crystal, symmetry, method, remark, result
rhombohedral CsCd(NO2)3, #146, r2SCAN meta-GGA, signs depend on the cell's orientation, second-harmonic generation coefficient d33 -6.23 pm/V; second-harmonic generation coefficient d31 -2.02 pm/V; second-harmonic generation coefficient d11 0.52 pm/V; second-harmonic generation coefficient d22 -0.38 pm/V
monoclinic AgSeF5, #9, r2SCAN meta-GGA, signs depend on the cell's orientation, second-harmonic generation coefficient d33 0.95 pm/V; second-harmonic generation coefficient d11 -0.39 pm/V; second-harmonic generation coefficient d13 0.32 pm/V; second-harmonic generation coefficient d31 -0.27 pm/V; second-harmonic generation coefficient d12 -0.26 pm/V; second-harmonic generation coefficient d32 0.15 pm/V